Computed values

Compound & Space group & Case & Theory & Result \\
\hline
monoclinic AgPS$_3$ & C2/m & - & the Bethe-Salpeter equation (on r2SCAN's bands) & lowest singlet exciton binding energy from the Bethe–Salpeter equation 0.360 eV; first bright exciton energy above S$_1$ 137 meV; splitting between the lowest singlet and the first non-dark singlet 110 meV; total oscillator strength per unit volume of the lowest-energy bright exciton 0.30 per nm³; oscillator strength of the first bright exciton along its strongest polarization direction 0.9 per nm³; ΔE$_{ST}$ 73.3 meV \\
orthorhombic CsRbBr$_5$Cl & Pmn2$_1$ & - & the Bethe-Salpeter equation (on r2SCAN's bands) & lowest singlet exciton binding energy from the Bethe–Salpeter equation 2.055 eV; splitting between the lowest singlet and the first non-dark singlet 1262 meV; ΔE$_{ST}$ 612.5 meV \\
monoclinic Ge$_2$ICl$_7$ & Cm & - & the Bethe-Salpeter equation (on r2SCAN's bands) & lowest singlet exciton binding energy from the Bethe–Salpeter equation 2.022 eV; first bright exciton energy above S$_1$ 1134 meV; total oscillator strength per unit volume of the lowest-energy bright exciton 0.12 per nm³; oscillator strength of the first bright exciton along its strongest polarization direction 0.4 per nm³; ΔE$_{ST}$ 473.8 meV \\
tetragonal CuGaBr$_4$ & P$\bar{4}$2c & - & the Bethe-Salpeter equation (on r2SCAN's bands) & lowest singlet exciton binding energy from the Bethe–Salpeter equation 0.472 eV; first bright exciton energy above S$_1$ 0.000 meV; total oscillator strength per unit volume of the lowest-energy bright exciton 0.43 per nm³; oscillator strength of the first bright exciton along its strongest polarization direction 1.3 per nm³ \\
monoclinic K$_2$CN$_2$ & C2/m & - & the Bethe-Salpeter equation (on r2SCAN's bands) & lowest singlet exciton binding energy from the Bethe–Salpeter equation 1.186 eV; first bright exciton energy above S$_1$ 779 meV; ΔE$_{ST}$ 767.7 meV \\
nitronium nitrate (N$_2$O$_5$) & P6$_3$/mmc & gap: G0W0 & the Bethe-Salpeter equation (on r2SCAN's bands) & lowest singlet exciton binding energy from the Bethe–Salpeter equation 1.638 eV; first bright exciton energy above S$_1$ 115 meV; splitting between the lowest singlet and the first non-dark singlet 18 meV; total oscillator strength per unit volume of the lowest-energy bright exciton 0.15 per nm³; oscillator strength of the first bright exciton along its strongest polarization direction 0.2 per nm³; ΔE$_{ST}$ 348.1 meV \\
perovskite KMgH$_3$ & - & - & the Bethe-Salpeter equation (on r2SCAN's bands) & lowest singlet exciton binding energy from the Bethe–Salpeter equation 0.847 eV; first bright exciton energy above S$_1$ 0.000 meV; total oscillator strength per unit volume of the lowest-energy bright exciton 50.67 per nm³; ΔE$_{ST}$ 583.5 meV \\
cubic K$_2$TiWO$_6$ & Fm$\bar{3}$m & - & the Bethe-Salpeter equation (on r2SCAN's bands) & lowest singlet exciton binding energy from the Bethe–Salpeter equation 0.285 eV; ΔE$_{ST}$ 24.8 meV \\
triclinic C$_6$H$_4$O$_4$N$_4$ & P$\bar{1}$ & - & the Bethe-Salpeter equation (on r2SCAN's bands) & lowest singlet exciton binding energy from the Bethe–Salpeter equation 0.900 eV; lowest-exciton singlet-triplet energy gap ΔE$_{ST}$ 1386.0 meV \\
orthorhombic Rb$_2$CuTaS$_4$ & Fddd & gap: HSE06 & the Bethe-Salpeter equation (on r2SCAN's bands) & lowest singlet exciton binding energy from the Bethe–Salpeter equation 1.055 eV; first bright exciton energy above S$_1$ 158 meV; splitting between the lowest singlet and the first non-dark singlet 2 meV; total oscillator strength per unit volume of the lowest-energy bright exciton 0.14 per nm³; oscillator strength of the first bright exciton along its strongest polarization direction 0.4 per nm³; ΔE$_{ST}$ 202.6 meV \\
tetragonal K$_2$TiGeSe$_4$ & I$\bar{4}$2m & - & the Bethe-Salpeter equation (on r2SCAN's bands) & lowest singlet exciton binding energy from the Bethe–Salpeter equation 0.727 eV; first bright exciton energy above S$_1$ 125 meV; splitting between the lowest singlet and the first non-dark singlet 125 meV; total oscillator strength per unit volume of the lowest-energy bright exciton 2.80 per nm³; oscillator strength of the first bright exciton along its strongest polarization direction 8.4 per nm³; ΔE$_{ST}$ 109.6 meV \\
rhombohedral KBaTeBr & R3m & - & the Bethe-Salpeter equation (on r2SCAN's bands) & lowest singlet exciton binding energy from the Bethe–Salpeter equation 0.477 eV; first bright exciton energy above S$_1$ 2 meV; total oscillator strength per unit volume of the lowest-energy bright exciton 0.11 per nm³; oscillator strength of the first bright exciton along its strongest polarization direction 0.2 per nm³; ΔE$_{ST}$ 38.6 meV \\